Calculated properties

Formula	Symmetry	Case	Method	Remark	Result
Ga3Cu11	Pm	neutral Cu-site vacancy (V_{Cu}) (site 3 of 6), calculated in a cell of 28 atoms	r²SCAN	-	average outward relaxation of the first-neighbor shell around the defect -0.024 Å; greatest distance moved by any host atom 0.085 Å
Y5Bi4S	I4/m	neutral Y vacancy (next to 4 Bi and 2 S), 30-atom cell	r²SCAN	-	average outward relaxation of the first-neighbor shell around the defect 0.022 Å; greatest distance moved by any host atom 0.320 Å
SnCu6O8	Fm-3m	neutral Cu-site vacancy (V_{Cu}), calculated in a cell of 30 atoms	r²SCAN	-	average outward relaxation of the first-neighbor shell around the defect 0.190 Å; greatest distance moved by any host atom 0.192 Å
Fe12B5Si	Immm	neutral B-on-Fe antisite defect (B_{Fe}) (14-fold site), calculated in a cell of 36 atoms	r²SCAN	doubtful: the cells may differ in a second way, such as a distortion that only some of them made, so their differences needn't come from the stated change	average outward relaxation of the first-neighbor shell around the defect 0.018 Å; greatest distance moved by any host atom 0.526 Å
Fe4TaSc	F-43m	neutral Ta-site vacancy (V_{Ta}), calculated in a cell of 24 atoms	r²SCAN	-	average outward relaxation of the first-neighbor shell around the defect -0.004 Å; greatest distance moved by any host atom 0.281 Å
LiTiNO	Pmmn	neutral Li-on-Ti antisite, 32-atom cell	PBEsol	-	average outward relaxation of the first-neighbor shell around the defect 0.094 Å; greatest distance moved by any host atom 0.132 Å
PdPtHfSc	F-43m	neutral Sc-on-Hf antisite defect (Sc_{Hf}), calculated in a cell of 32 atoms	r²SCAN	-	average outward relaxation of the first-neighbor shell around the defect 0.105 Å; greatest distance moved by any host atom 0.120 Å
AuCu3Al2	C2/c	neutral Al-on-Cu antisite (next to 6 Al, 2 Au and 4 Cu), 48-atom cell	r²SCAN	-	average outward relaxation of the first-neighbor shell around the defect 0.029 Å; greatest distance moved by any host atom 0.100 Å
Zr3Co8Zn	Cm	neutral Zr vacancy (next to 12 Co and 4 Zr), 36-atom cell	r²SCAN	-	average outward relaxation of the first-neighbor shell around the defect -0.054 Å; greatest distance moved by any host atom 0.427 Å
Ga2TeSe	P-6m2	neutral Ga-site vacancy (V_{Ga}) (next to 1 Ga and 3 Se), calculated in a cell of 32 atoms	rev-vdW-DF2	-	average outward relaxation of the first-neighbor shell around the defect 0.067 Å; greatest distance moved by any host atom 0.762 Å
Mo2NbTa3	P4/mmm	neutral Nb-on-Ta antisite defect (Nb_{Ta}) (14-fold site), calculated in a cell of 24 atoms	r²SCAN	-	average outward relaxation of the first-neighbor shell around the defect -0.001 Å; greatest distance moved by any host atom 0.010 Å
Sr2MgRhO6	I4/m	neutral O vacancy (6-fold site), 30-atom cell	r²SCAN	not the ground state	average outward relaxation of the first-neighbor shell around the defect 0.146 Å; greatest distance moved by any host atom 0.245 Å
Si6C	R3m	neutral C-on-Si antisite defect (C_{Si}) (site 5 of 12), calculated in a cell of 42 atoms	r²SCAN	-	average outward relaxation of the first-neighbor shell around the defect -0.318 Å; greatest distance moved by any host atom 0.336 Å
MoSiC2	P-4m2	neutral Si-on-Mo antisite, 32-atom cell	r²SCAN	-	average outward relaxation of the first-neighbor shell around the defect -0.117 Å; greatest distance moved by any host atom 0.127 Å
TiSnBa2O6	Fm-3m	neutral Sn-on-Ti antisite defect (Sn_{Ti}), calculated in a cell of 40 atoms	r²SCAN	-	average outward relaxation of the first-neighbor shell around the defect 0.053 Å; greatest distance moved by any host atom 0.053 Å
MnTiO4	P2_1/c	neutral O-site vacancy (V_{O}) (next to 2 Mn and 1 Ti), calculated in a cell of 36 atoms	r²SCAN	-	average outward relaxation of the first-neighbor shell around the defect 0.118 Å; greatest distance moved by any host atom 0.297 Å
NbHfPb2O6	I4mm	neutral Nb-on-Pb antisite defect (Nb_{Pb}), calculated in a cell of 30 atoms	r²SCAN	-	average outward relaxation of the first-neighbor shell around the defect 0.023 Å; greatest distance moved by any host atom 0.122 Å
Al3GaMg2O8	R3m	neutral Mg-site vacancy (V_{Mg}) (6-fold site), calculated in a cell of 56 atoms	r²SCAN	-	average outward relaxation of the first-neighbor shell around the defect 0.047 Å; greatest distance moved by any host atom 0.069 Å
CaLa3Pd12	P4/mmm	neutral Pd vacancy (site 5 of 5), 32-atom cell	r²SCAN	-	average outward relaxation of the first-neighbor shell around the defect -0.016 Å; greatest distance moved by any host atom 0.095 Å
Zr4BN3	Pm-3m	neutral B-site vacancy (V_{B}), calculated in a cell of 32 atoms	r²SCAN	-	average outward relaxation of the first-neighbor shell around the defect 0.041 Å; greatest distance moved by any host atom 0.041 Å
CuTi10Sb5	C2	neutral Ti-site vacancy (V_{Ti}) (6-fold site), calculated in a cell of 32 atoms	r²SCAN	-	average outward relaxation of the first-neighbor shell around the defect -0.117 Å; greatest distance moved by any host atom 0.182 Å
MgLaAu4Zn2	R-3m	neutral Mg vacancy, 32-atom cell	r²SCAN	-	average outward relaxation of the first-neighbor shell around the defect -0.142 Å; greatest distance moved by any host atom 0.277 Å
Nb3TaHf2N6	P3m1	neutral N-site vacancy (V_{N}) (site 3 of 6), calculated in a cell of 48 atoms	r²SCAN	-	average outward relaxation of the first-neighbor shell around the defect 0.001 Å; greatest distance moved by any host atom 0.048 Å
TaTiC	R3m	neutral Ti-site vacancy (V_{Ti}) (site 1 of 2), calculated in a cell of 24 atoms	r²SCAN	-	average outward relaxation of the first-neighbor shell around the defect 0.018 Å; greatest distance moved by any host atom 0.080 Å
In2YKBr6	R3	neutral Y-on-In antisite defect (Y_{In}) (site 1 of 2), calculated in a cell of 30 atoms	PBEsol	-	average outward relaxation of the first-neighbor shell around the defect -0.387 Å; greatest distance moved by any host atom 0.900 Å
Cd4SeTe3	Pc	neutral Te-site vacancy (V_{Te}) (site 2 of 3), calculated in a cell of 32 atoms	PBEsol	-	average outward relaxation of the first-neighbor shell around the defect -0.352 Å; greatest distance moved by any host atom 1.020 Å
Fe4CoPd2Ni	P4/mmm	neutral Ni vacancy, 32-atom cell	r²SCAN	-	average outward relaxation of the first-neighbor shell around the defect -0.011 Å; greatest distance moved by any host atom 0.016 Å
CoMo5Ta6	Immm	neutral Mo-site vacancy (V_{Mo}) (site 3 of 3), calculated in a cell of 24 atoms	r²SCAN	-	average outward relaxation of the first-neighbor shell around the defect -0.029 Å; greatest distance moved by any host atom 0.064 Å
BiSn2In9	P4/mmm	neutral In-on-Sn antisite defect (In_{Sn}), calculated in a cell of 24 atoms	r²SCAN	-	average outward relaxation of the first-neighbor shell around the defect -0.010 Å
V2W3N5	P-6m2	neutral V-on-W antisite (site 2 of 2), 40-atom cell	r²SCAN	-	average outward relaxation of the first-neighbor shell around the defect -0.038 Å; greatest distance moved by any host atom 0.061 Å
Ta2Ti2Ge3Si5	C2	neutral Ti-site vacancy (V_{Ti}) (next to 4 Ge, 6 Si and 4 Ta), calculated in a cell of 24 atoms	r²SCAN	-	average outward relaxation of the first-neighbor shell around the defect -0.018 Å; greatest distance moved by any host atom 0.145 Å
Sn5Ge4Si7	Pm	neutral Ge-site vacancy (V_{Ge}) (site 3 of 4), calculated in a cell of 32 atoms	r²SCAN	-	average outward relaxation of the first-neighbor shell around the defect -0.503 Å; greatest distance moved by any host atom 2.022 Å